Relaxed structures from a DFT study of CH3CH2I adsorbed on Ru(0001) precovered with 1.3 cod per nm²

They can include metastable forms and reference structures, such as a clean host or a free molecule. Learned potentials proposed many of the starting structures, and made any amorphous part.

A slab (C18H29IRu100), relaxed in rev-vdW-DF2 with the first 50 atoms held:
148
Lattice="13.5531 0 0 -6.7765 11.7373 0 0 0 25" pbc="T T F"
Ru 0 1.565 6
Ru 2.711 1.565 6
Ru 5.421 1.565 6
Ru 8.132 1.565 6
Ru 10.842 1.565 6
Ru -1.355 3.912 6
Ru 1.355 3.912 6
Ru 4.066 3.912 6
Ru 6.777 3.912 6
Ru 9.487 3.912 6
Ru -2.711 6.26 6
Ru 0 6.26 6
Ru 2.711 6.26 6
Ru 5.421 6.26 6
Ru 8.132 6.26 6
Ru -4.066 8.607 6
Ru -1.355 8.607 6
Ru 1.355 8.607 6
Ru 4.066 8.607 6
Ru 6.776 8.607 6
Ru -5.421 10.955 6
Ru -2.711 10.955 6
Ru 0 10.955 6
Ru 2.711 10.955 6
Ru 5.421 10.955 6
Ru 1.355 0.782 8.138
Ru 4.066 0.782 8.138
Ru 6.777 0.782 8.138
Ru 9.487 0.782 8.138
Ru 12.198 0.782 8.138
Ru 0 3.13 8.138
Ru 2.711 3.13 8.138
Ru 5.421 3.13 8.138
Ru 8.132 3.13 8.138
Ru 10.843 3.13 8.138
Ru -1.355 5.477 8.138
Ru 1.355 5.477 8.138
Ru 4.066 5.477 8.138
Ru 6.777 5.477 8.138
Ru 9.487 5.477 8.138
Ru -2.711 7.825 8.138
Ru 0 7.825 8.138
Ru 2.711 7.825 8.138
Ru 5.421 7.825 8.138
Ru 8.132 7.825 8.138
Ru -4.066 10.172 8.138
Ru -1.355 10.172 8.138
Ru 1.355 10.172 8.138
Ru 4.066 10.172 8.138
Ru 6.777 10.172 8.138
Ru -0.005 1.567 10.265
Ru 2.702 1.563 10.283
Ru 5.416 1.558 10.269
Ru 8.131 1.567 10.259
Ru 10.842 1.566 10.264
Ru -1.358 3.912 10.282
Ru 1.352 3.917 10.266
Ru 4.065 3.909 10.273
Ru 6.773 3.914 10.26
Ru 9.482 3.91 10.278
Ru -2.708 6.246 10.263
Ru -0.001 6.262 10.26
Ru 2.713 6.256 10.264
Ru 5.416 6.28 10.269
Ru 8.126 6.257 10.257
Ru -4.062 8.613 10.27
Ru -1.359 8.622 10.272
Ru 1.332 8.616 10.271
Ru 4.082 8.588 10.258
Ru 6.757 8.596 10.267
Ru -2.693 10.937 10.272
Ru -0.016 10.948 10.264
Ru 2.704 10.947 10.268
Ru 5.417 10.942 10.28
Ru -5.431 10.952 10.299
Ru 4.045 0.841 12.324
Ru 9.526 0.788 12.319
Ru 12.14 0.757 12.334
Ru 2.758 3.136 12.323
Ru 5.423 3.134 12.319
Ru 8.12 3.134 12.328
Ru 10.805 3.132 12.33
Ru 6.817 5.414 12.322
Ru -1.348 5.466 12.329
Ru 1.321 5.491 12.315
Ru 9.512 5.453 12.317
Ru -2.717 7.788 12.348
Ru 0.04 7.77 12.321
Ru 2.69 7.819 12.343
Ru 8.14 7.765 12.337
Ru 4.033 10.228 12.321
Ru 1.344 0.776 12.367
Ru 6.747 0.825 12.356
Ru -0.005 3.156 12.373
Ru 4.078 5.452 12.361
Ru -4.04 10.21 12.352
Ru 1.345 10.155 12.363
Ru 6.735 10.18 12.361
Ru 5.426 7.818 12.829
Ru -1.36 10.171 12.834
H 7.026 0.751 14.183
H 3.835 5.67 14.241
H 2.674 7.615 14.203
H -2.891 7.89 14.21
H 8.213 7.993 14.166
H -3.986 9.918 14.246
H 7.041 9.974 14.229
H 1.339 10.494 14.217
C 3.821 7.815 14.337
C 7.057 7.816 14.317
C -2.151 8.785 14.345
C -0.509 11.59 14.322
C 4.55 6.561 14.407
C 6.335 9.07 14.403
C -2.853 10.054 14.423
C 0.197 10.325 14.39
I 0.2 1.721 14.667
H 3.039 3.405 14.903
H 7.535 5.844 14.95
H 3.396 9.809 14.949
H 4.809 1.251 14.972
H -0.665 7.395 14.957
C 5.242 0.307 15.349
C 6.935 6.691 15.332
C -1.1 8.335 15.345
C 3.965 8.947 15.343
H 1.828 4.584 15.467
C 5.49 6.223 15.56
C 0.019 9.363 15.563
C 5.416 9.385 15.579
C -2.658 11.024 15.584
H 5.488 5.131 15.705
H 0.967 8.829 15.735
C 2.451 3.734 15.787
H 5.437 10.47 15.766
H -3.605 11.561 15.752
H 5.753 0.558 16.301
C 1.631 2.618 16.345
H 7.406 6.995 16.289
H -1.586 8.075 16.307
H 3.482 8.664 16.301
H 3.185 4.102 16.53
H 5.077 6.665 16.485
H 5.828 8.902 16.482
H -0.168 9.959 16.474
H -2.466 10.436 16.499
H 2.194 1.728 16.65
H 0.885 2.903 17.095

A slab (C18H29IRu100), relaxed in rev-vdW-DF2 with the first 50 atoms held:
148
Lattice="13.5531 0 0 -6.7765 11.7373 0 0 0 25" pbc="T T F"
Ru 0 1.565 6
Ru 2.711 1.565 6
Ru 5.421 1.565 6
Ru 8.132 1.565 6
Ru 10.842 1.565 6
Ru -1.355 3.912 6
Ru 1.355 3.912 6
Ru 4.066 3.912 6
Ru 6.777 3.912 6
Ru 9.487 3.912 6
Ru -2.711 6.26 6
Ru 0 6.26 6
Ru 2.711 6.26 6
Ru 5.421 6.26 6
Ru 8.132 6.26 6
Ru -4.066 8.607 6
Ru -1.355 8.607 6
Ru 1.355 8.607 6
Ru 4.066 8.607 6
Ru 6.776 8.607 6
Ru -5.421 10.955 6
Ru -2.711 10.955 6
Ru 0 10.955 6
Ru 2.711 10.955 6
Ru 5.421 10.955 6
Ru 1.355 0.782 8.138
Ru 4.066 0.782 8.138
Ru 6.777 0.782 8.138
Ru 9.487 0.782 8.138
Ru 12.198 0.782 8.138
Ru 0 3.13 8.138
Ru 2.711 3.13 8.138
Ru 5.421 3.13 8.138
Ru 8.132 3.13 8.138
Ru 10.843 3.13 8.138
Ru -1.355 5.477 8.138
Ru 1.355 5.477 8.138
Ru 4.066 5.477 8.138
Ru 6.777 5.477 8.138
Ru 9.487 5.477 8.138
Ru -2.711 7.825 8.138
Ru 0 7.825 8.138
Ru 2.711 7.825 8.138
Ru 5.421 7.825 8.138
Ru 8.132 7.825 8.138
Ru -4.066 10.172 8.138
Ru -1.355 10.172 8.138
Ru 1.355 10.172 8.138
Ru 4.066 10.172 8.138
Ru 6.777 10.172 8.138
Ru 1.366 3.913 10.244
Ru 6.762 3.927 10.25
Ru -0.005 1.573 10.28
Ru 2.711 1.557 10.267
Ru 5.423 1.57 10.269
Ru 8.154 1.558 10.267
Ru 10.819 1.561 10.276
Ru -1.341 3.916 10.276
Ru 4.059 3.922 10.256
Ru 9.495 3.905 10.279
Ru -2.707 6.257 10.262
Ru 0.015 6.256 10.289
Ru 2.706 6.254 10.282
Ru 5.42 6.26 10.281
Ru 8.13 6.256 10.268
Ru -4.07 8.616 10.268
Ru -1.355 8.606 10.273
Ru 1.353 8.618 10.28
Ru 4.069 8.607 10.268
Ru 6.77 8.613 10.283
Ru -5.418 10.958 10.268
Ru -2.713 10.955 10.271
Ru 0.006 10.966 10.275
Ru 2.713 10.98 10.263
Ru 5.423 10.966 10.275
Ru 1.341 0.754 12.328
Ru 4.093 0.772 12.325
Ru 6.708 0.785 12.325
Ru 12.274 0.782 12.329
Ru 2.735 3.102 12.326
Ru 5.412 3.127 12.304
Ru 8.092 3.13 12.344
Ru 6.789 5.437 12.317
Ru -1.383 5.501 12.315
Ru -2.666 7.849 12.312
Ru 2.692 7.827 12.315
Ru 5.428 7.844 12.327
Ru -0.033 7.853 12.328
Ru -4.057 10.197 12.336
Ru -1.374 10.173 12.331
Ru 6.801 10.192 12.328
Ru 0.017 3.13 12.351
Ru 10.881 3.129 12.37
Ru 9.499 5.482 12.355
Ru 8.124 7.844 12.364
Ru 1.304 10.198 12.37
Ru 4.126 10.192 12.354
Ru 1.339 5.501 12.462
Ru 4.1 5.514 12.495
Ru 9.491 0.787 12.832
H 2.779 2.663 14.205
H 8.277 3.272 14.196
H 3.932 10.014 14.179
H 1.604 10.057 14.229
C 8.683 2.182 14.337
H 10.556 3.239 14.252
H 0.312 3.636 14.327
C 1.24 4.292 14.295
H 2.556 8.105 14.269
C 3.504 11.106 14.324
C 10.132 2.173 14.414
C 4.127 6.553 14.432
C 2.055 11.116 14.396
H 5.03 7.211 14.48
C 4.445 5.166 14.63
C 0.9 5.667 14.582
H 5.524 4.987 14.742
H -0.186 5.82 14.69
I 8.602 6.567 14.692
C 2.398 3.508 14.887
H 6.736 1.602 14.962
C 2.932 7.303 14.987
H 5.444 11.665 14.983
H -2.496 7.687 15.137
H -4.099 9.66 15.122
C 7.769 1.504 15.345
C 11.185 0.033 15.352
C 3.641 4.185 15.468
C 1.675 6.596 15.501
C 8.087 0.019 15.566
C 10.876 1.52 15.576
H 11.821 2.062 15.738
H 1.967 2.86 15.679
H 4.325 3.355 15.72
H 0.369 11.207 15.724
H 0.98 7.409 15.778
C -3.341 7.767 15.839
H 3.312 7.95 15.806
C -3.823 9.17 16.074
H 7.797 2.058 16.305
H 4.362 11.212 16.309
H 3.384 4.658 16.433
H 1.907 6.074 16.447
H 10.274 1.66 16.492
H -3.014 9.778 16.517
H 1.916 11.618 16.48
H -3.181 7.162 16.741
H -4.689 9.207 16.752

A slab (C18H29IRu100), relaxed in rev-vdW-DF2 with the first 50 atoms held:
148
Lattice="13.5531 0 0 -6.7765 11.7373 0 0 0 25" pbc="T T F"
Ru 0 1.565 6
Ru 2.711 1.565 6
Ru 5.421 1.565 6
Ru 8.132 1.565 6
Ru 10.842 1.565 6
Ru -1.355 3.912 6
Ru 1.355 3.912 6
Ru 4.066 3.912 6
Ru 6.777 3.912 6
Ru 9.487 3.912 6
Ru -2.711 6.26 6
Ru 0 6.26 6
Ru 2.711 6.26 6
Ru 5.421 6.26 6
Ru 8.132 6.26 6
Ru -4.066 8.607 6
Ru -1.355 8.607 6
Ru 1.355 8.607 6
Ru 4.066 8.607 6
Ru 6.776 8.607 6
Ru -5.421 10.955 6
Ru -2.711 10.955 6
Ru 0 10.955 6
Ru 2.711 10.955 6
Ru 5.421 10.955 6
Ru 1.355 0.782 8.138
Ru 4.066 0.782 8.138
Ru 6.777 0.782 8.138
Ru 9.487 0.782 8.138
Ru 12.198 0.782 8.138
Ru 0 3.13 8.138
Ru 2.711 3.13 8.138
Ru 5.421 3.13 8.138
Ru 8.132 3.13 8.138
Ru 10.843 3.13 8.138
Ru -1.355 5.477 8.138
Ru 1.355 5.477 8.138
Ru 4.066 5.477 8.138
Ru 6.777 5.477 8.138
Ru 9.487 5.477 8.138
Ru -2.711 7.825 8.138
Ru 0 7.825 8.138
Ru 2.711 7.825 8.138
Ru 5.421 7.825 8.138
Ru 8.132 7.825 8.138
Ru -4.066 10.172 8.138
Ru -1.355 10.172 8.138
Ru 1.355 10.172 8.138
Ru 4.066 10.172 8.138
Ru 6.777 10.172 8.138
Ru -0.002 1.567 10.258
Ru 2.719 1.576 10.274
Ru 5.423 1.551 10.256
Ru 8.124 1.573 10.273
Ru 10.844 1.564 10.276
Ru -1.359 3.913 10.261
Ru 1.369 3.911 10.265
Ru 4.065 3.93 10.265
Ru 6.779 3.916 10.261
Ru 9.482 3.896 10.262
Ru 2.728 6.249 10.261
Ru 5.404 6.245 10.273
Ru -2.711 6.273 10.268
Ru -0.007 6.257 10.278
Ru 8.14 6.27 10.284
Ru -4.045 8.597 10.275
Ru -1.367 8.592 10.269
Ru 1.352 8.61 10.267
Ru 4.072 8.595 10.269
Ru 6.772 8.602 10.295
Ru -5.419 10.948 10.275
Ru -2.72 10.948 10.27
Ru 0.013 10.958 10.274
Ru 2.708 10.95 10.263
Ru 5.416 10.957 10.259
Ru 4.072 0.777 12.312
Ru 6.767 0.778 12.326
Ru 9.471 0.776 12.338
Ru 12.159 0.809 12.312
Ru -0.019 3.142 12.318
Ru 2.674 3.102 12.323
Ru 8.165 3.112 12.32
Ru 10.848 3.103 12.326
Ru -1.312 5.419 12.32
Ru 5.432 7.873 12.326
Ru -4.066 10.215 12.331
Ru 1.403 10.193 12.323
Ru 4.057 10.187 12.315
Ru 1.384 0.807 12.357
Ru 5.434 3.092 12.355
Ru 1.356 5.427 12.36
Ru 9.484 5.443 12.354
Ru 6.779 5.481 12.354
Ru -0.008 7.801 12.357
Ru 8.14 7.848 12.366
Ru 2.732 7.862 12.351
Ru -1.382 10.208 12.361
Ru 6.744 10.157 12.363
Ru 4.078 5.478 12.827
Ru -2.7 7.825 12.837
H 5.631 3.169 14.197
H 6.724 5.161 14.241
H 9.334 5.499 14.204
H 1.392 5.77 14.231
H 2.511 7.782 14.19
H 0.026 8.132 14.197
H -1.093 10.113 14.192
C 4.878 4.067 14.326
C -3.468 6.396 14.33
C 3.247 6.873 14.329
H 8.254 7.539 14.289
C -1.834 9.206 14.341
C 5.591 5.329 14.41
C 2.529 5.615 14.402
C -1.118 7.946 14.373
C -4.169 7.66 14.458
I -6.21 11.466 14.695
H 3.378 2.682 14.922
H -1.955 5.004 14.871
H 4.727 8.258 14.958
H 11.617 0.793 15.102
H -0.379 2.795 15.145
H -3.276 10.576 15.082
C 3.825 3.611 15.324
C -2.392 5.928 15.297
C 4.286 7.322 15.346
C -2.828 9.624 15.411
C -1.274 6.957 15.527
C 2.716 4.644 15.565
C 5.401 6.293 15.578
C -3.93 8.582 15.65
H 1.766 4.117 15.739
H -0.321 6.423 15.672
C 12.457 0.872 15.809
H 6.349 6.825 15.76
H -4.87 9.097 15.901
C -0.641 2.275 16.086
H 4.314 3.328 16.278
H -2.855 5.631 16.26
H 3.787 7.586 16.301
H -2.287 9.846 16.353
H -1.462 2.851 16.549
H 2.921 5.231 16.478
H 5.202 5.699 16.488
H -1.451 7.528 16.455
H -3.686 7.955 16.525
H 12.301 0.242 16.695
H 0.224 2.307 16.766

A slab (C18H29IRu100), relaxed in rev-vdW-DF2 with the first 50 atoms held:
148
Lattice="13.5531 0 0 -6.7765 11.7373 0 0 0 25" pbc="T T F"
Ru 0 1.565 6
Ru 2.711 1.565 6
Ru 5.421 1.565 6
Ru 8.132 1.565 6
Ru 10.842 1.565 6
Ru -1.355 3.912 6
Ru 1.355 3.912 6
Ru 4.066 3.912 6
Ru 6.777 3.912 6
Ru 9.487 3.912 6
Ru -2.711 6.26 6
Ru 0 6.26 6
Ru 2.711 6.26 6
Ru 5.421 6.26 6
Ru 8.132 6.26 6
Ru -4.066 8.607 6
Ru -1.355 8.607 6
Ru 1.355 8.607 6
Ru 4.066 8.607 6
Ru 6.776 8.607 6
Ru -5.421 10.955 6
Ru -2.711 10.955 6
Ru 0 10.955 6
Ru 2.711 10.955 6
Ru 5.421 10.955 6
Ru 1.355 0.782 8.138
Ru 4.066 0.782 8.138
Ru 6.777 0.782 8.138
Ru 9.487 0.782 8.138
Ru 12.198 0.782 8.138
Ru 0 3.13 8.138
Ru 2.711 3.13 8.138
Ru 5.421 3.13 8.138
Ru 8.132 3.13 8.138
Ru 10.843 3.13 8.138
Ru -1.355 5.477 8.138
Ru 1.355 5.477 8.138
Ru 4.066 5.477 8.138
Ru 6.777 5.477 8.138
Ru 9.487 5.477 8.138
Ru -2.711 7.825 8.138
Ru 0 7.825 8.138
Ru 2.711 7.825 8.138
Ru 5.421 7.825 8.138
Ru 8.132 7.825 8.138
Ru -4.066 10.172 8.138
Ru -1.355 10.172 8.138
Ru 1.355 10.172 8.138
Ru 4.066 10.172 8.138
Ru 6.777 10.172 8.138
Ru -2.713 10.947 10.249
Ru 2.715 1.55 10.277
Ru 0.002 1.573 10.271
Ru 5.418 1.566 10.275
Ru 8.149 1.551 10.271
Ru 10.813 1.558 10.268
Ru -1.343 3.918 10.275
Ru 1.356 3.907 10.269
Ru 4.062 3.908 10.268
Ru 6.762 3.918 10.268
Ru 9.486 3.91 10.289
Ru 8.129 6.249 10.26
Ru -2.713 6.268 10.278
Ru -0.013 6.275 10.274
Ru 2.707 6.264 10.27
Ru 5.426 6.263 10.278
Ru -4.065 8.618 10.277
Ru -1.364 8.603 10.257
Ru 1.351 8.608 10.275
Ru 4.064 8.596 10.262
Ru 6.769 8.609 10.259
Ru -5.404 10.943 10.276
Ru 0.011 10.965 10.284
Ru 2.709 10.972 10.267
Ru 5.42 10.957 10.273
Ru 1.3 0.785 12.315
Ru 4.103 0.779 12.335
Ru 6.726 0.79 12.325
Ru 12.265 0.781 12.317
Ru -0.016 3.106 12.339
Ru 5.405 3.132 12.327
Ru -1.345 5.442 12.316
Ru 6.748 5.441 12.324
Ru 4.113 5.506 12.319
Ru 9.499 5.479 12.339
Ru 0.026 7.841 12.32
Ru 2.713 7.795 12.327
Ru 5.399 7.833 12.326
Ru 8.084 7.817 12.322
Ru -1.345 10.166 12.317
Ru 6.774 10.184 12.31
Ru 2.721 3.104 12.37
Ru 8.093 3.139 12.361
Ru 10.878 3.128 12.369
Ru 1.341 5.495 12.368
Ru 1.327 10.181 12.379
Ru 4.117 10.163 12.357
Ru -2.713 7.781 12.457
Ru -4.088 10.171 12.49
Ru 9.494 0.779 12.831
H 10.577 3.219 14.249
H 8.3 3.26 14.212
H 7.669 7.62 14.19
H 1.653 10.032 14.244
H 3.943 9.975 14.178
C 8.701 2.165 14.344
H 9.745 5.963 14.326
C -3.705 7.097 14.293
H -1.079 10.219 14.315
C 3.538 11.084 14.312
C 10.152 2.152 14.409
C -3.217 10.726 14.421
C 2.091 11.1 14.406
H 3.677 0.1 14.458
C -2.342 7.491 14.574
C -4.577 10.312 14.624
I 1.808 4.211 14.686
H -1.666 6.627 14.688
H -5.274 11.155 14.743
H 6.763 1.528 14.945
C 8.588 7.708 14.878
C -1.974 10.081 15.003
H 5.485 11.643 14.951
H 4.263 5.342 15.125
H 2.654 7.306 15.111
C 11.228 0.013 15.33
C 7.792 1.476 15.349
C -1.928 8.629 15.492
C -5.009 9.121 15.465
C 8.171 0.012 15.6
C 10.926 1.503 15.553
H 11.876 2.046 15.679
H 8.234 7.006 15.662
H 7.484 9.286 15.726
C 3.415 5.415 15.823
H -0.869 8.447 15.753
H -1.663 10.72 15.857
H 0.49 11.176 15.852
C 2.927 6.816 16.065
H 7.779 2.047 16.299
H 4.413 11.193 16.288
H -2.482 8.547 16.445
H -4.462 9.136 16.425
H 10.354 1.651 16.487
H 3.732 7.423 16.518
H 2.061 11.666 16.475
H 3.582 4.812 16.725
H 2.057 6.846 16.738
